Simulation summary

Zn3Al2Te6 (R3) by HSE06 with spin-orbit coupling where it matters, at 300 K -> density-of-states mass of the holes in HSE06 1.05 mₑ, density-of-states mass of the electrons in HSE06 0.45 mₑ
orthorhombic distrontium germanide by HSE06 with spin-orbit coupling where it matters, at 300 K -> density-of-states mass of the holes in HSE06 1.21 mₑ
beryllium diphosphide (C2/c) by HSE06 with spin-orbit coupling where it matters, at 300 K -> density-of-states mass of the holes in HSE06 0.66 mₑ
ZnBeTe2 (I-42d) by HSE06 with spin-orbit coupling where it matters, at 300 K -> density-of-states mass of the holes in HSE06 0.70 mₑ
sphalerite (zinc sulphide) by HSE06 with spin-orbit coupling where it matters, at 300 K -> density-of-states mass of the holes in HSE06 1.49 mₑ
AgCd2InS4 (Pmn21), carriers: holes by HSE06 with spin-orbit coupling where it matters, at 300 K -> density-of-states mass of the holes in HSE06 1.44 mₑ
GaAl3N4 (Pm) by HSE06 with spin-orbit coupling where it matters, at 300 K -> density-of-states mass of the holes in HSE06 2.50 mₑ
CdIn4As4Se (R3m) by HSE06 with spin-orbit coupling where it matters, at 300 K -> density-of-states mass of the holes in HSE06 0.41 mₑ
chalcopyrite MgSnAs2 (I-42d) by HSE06 with spin-orbit coupling where it matters, at 300 K -> density-of-states mass of the holes in HSE06 0.46 mₑ
Zn2BeO3 (Imm2) by HSE06 with spin-orbit coupling where it matters, at 300 K -> density-of-states mass of the holes in HSE06 2.01 mₑ, density-of-states mass of the electrons in HSE06 0.33 mₑ
phosphorus pentaselenide (P2_1/c) by HSE06 with spin-orbit coupling where it matters, at 300 K -> density-of-states mass of the holes in HSE06 4.01 mₑ, density-of-states mass of the electrons in HSE06 3.01 mₑ
Ga4TeSe3 (P6_3mc) by HSE06 with spin-orbit coupling where it matters, at 300 K -> density-of-states mass of the holes in HSE06 0.62 mₑ
Li2SnGeS4 (I-42m), carriers: holes by HSE06 with spin-orbit coupling where it matters, at 300 K -> density-of-states mass of the holes in HSE06 1.29 mₑ
Ba2PrInTe5 (Cmc21) by DFT-HSE06 (remark: without spin-orbit coupling) -> density-of-states mass of the holes in HSE06 0.92 mₑ, density-of-states mass of the electrons in HSE06 0.28 mₑ, complexity factor of the holes in HSE06 1.4, hole mass in HSE06, in the lightest direction 0.34 mₑ, hole mass in HSE06, in the heaviest direction 1.97 mₑ, least vertical distance from the holes' band to the next, near its edge, in HSE06 0.05 eV
SrLa2O4 (Cmce) by HSE06 with spin-orbit coupling where it matters, at 300 K -> density-of-states mass of the holes in HSE06 1.64 mₑ
orthorhombic LGSe by HSE06 with spin-orbit coupling where it matters, at 300 K -> density-of-states mass of the holes in HSE06 0.78 mₑ